{"formula": "magnesium- and silicon-codoped wurtzite AlN, with 16.7% and 16.7% of cation sites occupied, respectively", "case": "(0001) film at -2% biaxial strain, one quasi-random Al32Mg8Si8N48 cell", "xc": "r2SCAN+rVV10", "mean in-plane Born effective charge of N (plane normal to c) [e]": -2.51, "average Born effective charge of N, ∥ c [e]": -2.64}
{"formula": "wurtzite Al0.75Sc0.25N with Ga on 16.7% of the cation sites", "case": "(0001) film at -3% biaxial strain, one quasi-random Al28Sc12Ga8N48 cell", "xc": "r2SCAN+rVV10", "mean in-plane Born effective charge of N (plane normal to c) [e]": -2.71, "average Born effective charge of N, ∥ c [e]": -2.82}
{"formula": "wurtzite Al0.67Sc0.33N containing 8.33 at.% boron relative to total cations", "case": "(0001) film at -1% biaxial strain, one quasi-random Al28Sc16B4N48 cell", "xc": "r2SCAN+rVV10", "mean in-plane Born effective charge of N (plane normal to c) [e]": -2.78, "average Born effective charge of N, ∥ c [e]": -2.91}
{"formula": "Al0.75Sc0.25N (wurtzite), Hf content 6.25% of cation sites, compensating cation vacancies 2.08% of cation sites", "case": "(0001) film at 0% biaxial strain, one quasi-random Al32Sc12Hf3N48 cell", "xc": "r2SCAN+rVV10", "mean in-plane Born effective charge of N (plane normal to c) [e]": -2.74, "average Born effective charge of N, ∥ c [e]": -2.97}